Q: What does PW91 give for the (100) surface of Ag3Sn in Pmmn (d_slab = 9.6 Å)?
A: The work function φ is 4.31 eV.

Task: estimate the GGA-PBEsol result for the (110) surface of Ti2CN in P4/mmm (d_slab = 10.6 Å).
Answer: work function φ 3.53 eV

Task: estimate the GGA-PBEsol result for the (110) surface of RuNi in P4/mmm (d_slab = 7.3 Å).
Answer: work function φ 5.08 eV

Q: What does optB88-vdW give for the (100) surface of LaYSi in I4/mmm (d_slab = 8.9 Å)?
A: The work function φ is 1.99 eV.

Task: estimate the GGA-PBEsol result for the (110) surface of L10 NiFe in P4/mmm (3.5 Å film).
Answer: work function φ 4.78 eV

Q: What does GGA-PBEsol give for a (110) film of MgZnO2 (about 8 Å thick ({100} on the underlying cubic axes), with Hg for the outermost Zn)?
A: The work function φ is 3.51 eV.

Q: What does r²SCAN give for the (100) surface of AgInSe2 in P4/nmm (d_slab = 5.9 Å)?
A: The work function φ is 4.85 eV.

Task: estimate the r²SCAN result for the (100) surface of Ru5Rh2 in C2/m (d_slab = 13.2 Å).
Answer: work function φ 4.70 eV

Q: What does GGA-PBEsol give for the (001) surface of ZrB12 in Fm-3m (d_slab = 11.1 Å)?
A: The work function φ is 5.31 eV.

Q: What does RPBE give for the (110) surface of ordered TiGa0.5Al0.5 in Pmmm (d_slab = 6.9 Å)?
A: The work function φ is 4.17 eV.

Q: What does GGA-PBEsol give for the (10-10) surface of LiAg in P6_3/mmc (d_slab = 10.2 Å)?
A: The work function φ is 3.43 eV.

Task: estimate the GGA-PBEsol result for the (100) surface of AuCd-type MoPt (d_slab = 6.8 Å).
Answer: work function φ 4.99 eV